Crystal	Method	Remark	Thermochemical threshold at 0 K [eV]
I⁺ fragment ion production via e⁻ + AuI2 → AuI + I⁺ + 2e⁻ in the gas phase	r²SCAN-D4//ωB97X-D3(BJ)	not checked against measurements	12.71
gas-phase dissociative electron attachment e⁻ + AlMe3(CO) → AlMe3⁻ + CO	ωB97M-V//ωB97X-D3(BJ)	not checked against measurements	0.46
reaction MoBr2(CO)4(g) + e⁻ → MoBr2(CO)3⁺(g) + CO(g) + 2e⁻	PBE0-D3(BJ)//ωB97X-D3(BJ)	not checked against measurements	9.42
the gas-phase ion-pair formation e⁻ + RuCl2(NH2) → RuCl2⁻ + NH2⁺ + e⁻	CCSD(T)//ωB97X-D3(BJ)	not checked against measurements	10.67
gas-phase DEA reaction TaHF2 + e⁻ → TaF2 + H⁻	CCSD(T)//ωB97X-D3(BJ)	not checked against measurements; a ground state's spin is unsure	2.41
gas-phase dissociative ionization e⁻ + In(allyl)Me2 → InMe2 + allyl⁺ + 2 e⁻	PBE0-D3(BJ)//ωB97X-D3(BJ)	not checked against measurements	10.14
gas-phase dissociative ionization e⁻ + PH2(NMe2) → PH(NMe2) + H⁺ + 2 e⁻	r²SCAN-D4//ωB97X-D3(BJ)	not checked against measurements	16.58
gas-phase DI channel e⁻ + GeFI2 → 2e⁻ + GeI2⁺ + F	CCSD(T)//ωB97X-D3(BJ)	not checked against measurements	12.38
the gas-phase dissociative ionization e⁻ + SiFCl2Br → SiFClBr⁺ + Cl + 2 e⁻	PBE0-D3(BJ)//ωB97X-D3(BJ)	not checked against measurements	12.75
gas-phase DEA reaction MnI2 + e⁻ → MnI + I⁻	PBE0-D3(BJ)//ωB97X-D3(BJ)	not checked against measurements	0.28
gas-phase dissociative electron attachment e⁻ + GeH3Et → GeH2Et⁻ + H	ωB97M-V//ωB97X-D3(BJ)	not checked against measurements	2.09
electron-impact ion-pair formation from gas-phase TeH(SH) giving Te(SH)⁺ and H⁻	CCSD(T)//ωB97X-D3(BJ)	not checked against measurements; a ground state's spin is unsure	10.37